Calculated properties

r2SCAN+U run on MgMn₂F₆ (#148) finished: magnetisation = 0.86 T
r2SCAN+U run on Rb₆PuI₈ (#148) finished: magnetisation = 0.096 T
r2SCAN+U run on Rb₃VF₆ (#2) finished: magnetisation = 0.13 T
DFT-r2SCAN run on Y₅Ni₂Pt (#140) finished: magnetisation = 0.067 T, spin polarisation at Fermi level = 19 %
r2SCAN+U run on La2CoRhO6 (C2/m) finished: magnetisation = 0.38 T, spin polarisation at Fermi level = -98 %
DFT-r2SCAN run on CuHfF₆ (#225) finished: magnetisation = 0.091 T
DFT-r2SCAN run on ordered Ba₀.₇₅Sr₀.₂₅ (#123) finished: magnetisation = 0.007 T, spin polarisation at Fermi level = 19 %
DFT-r2SCAN run on Ti₄MnSb₂ (#140) finished: magnetisation = 0.080 T, spin polarisation at Fermi level = 52 %